According to DFT (r2SCAN), Sc2Pt8P in P4/mmm has a unit cell dimension a of 3.959 Å, a cell parameter along the c axis of 10.99 Å, a calculated density of 16.20 g/cm3, a nearest-neighbor distance averaged over all atoms of 2.641 Å, a shortest Sc–neighbor distance in the first coordination shell of 2.800 Å and a longest Sc bond length in the first coordination shell of 2.845 Å. At the hybrid DFT (HSE06) level, Ge2W in #139 shows a cell volume per atom of 14.9 Å3/atom. According to DFT (PBEsol), Sc4Ru3Pd in #139 has a near-Fermi-level density of states (DOS, window half-width ≈ 0.4 eV) of 0.578 states/eV per atom. At the MACE-MPA-0 (machine-learned potential) level, Ba2Cu2ZnO2S2 in #139 shows an elastic stiffness coefficient c44 of 30.88 GPa, a Poisson's ratio from the Hill-averaged bulk and shear moduli of 0.291, a polycrystalline longitudinal sound velocity of 4.448 km/s, a v_t (polycrystal) of 2.416 km/s and a Debye temperature Θ_D from the average sound velocity of 306.7 K. At the AM05 level, CdSnZn2Te4 in #39 (remark: doubtful: it includes the strain energy of another functional's geometry) shows a total energy with respect to the I-4-ordered phase of 2.884 meV per atom. At the DFT (PBEsol) level, Hf2Zr5C3N4 in #160 (at 8 GPa) shows a calculated bandgap energy of 0.00 eV. According to DFT (PBEsol), CuSbTe in #31 has a cell volume per atom of 23.3 Å3/atom. According to PET-OMat-S (machine-learned potential), LaLuSi2 in #38 has a compression modulus of 79 GPa. At the vdW-DF3-opt1 level, PdV2S2Se4 in C2/m (remark: doubtful: it includes the strain energy of another functional's geometry) shows an E_form of -0.67 eV per atom. At the DFT (r2SCAN) level, YbFe2Ge2 in #139 (spins alternating (110) planes) shows a magnetic moment per atom of 0.00 μB per atom. According to N12, Cs4PtO4 in #12 (remark: doubtful: it includes the strain energy of another functional's geometry) has an E_form of -0.97 eV per atom. At the revTPSS level, MnSeO4 in #63 (-0.75% biaxial strain in the (001) plane) shows a largest single-site spin moment (m_max) of 4.464 μB. Experiment gives unstrained MnSeO4 (α, NiSO4 type, Cmcm) an ordered moment of 4.76 μB (for Mn, 5 K, neutron diffraction). At the HSE06+D3(BJ) level, C4H7I2NS2 in #9 (at 10 GPa) shows an electron effective mass m* of 2.10 m0. According to DFT (PBEsol), Ti3B2O in #12 has an E_form of -1.29 eV per atom. According to r²SCAN+rVV10, Hf4WSe5Te5 in #156 has an E_form of -0.99 eV per atom. According to DFT (PBEsol), AuGe4 in #68 has a cell volume per atom of 18.7 Å3/atom.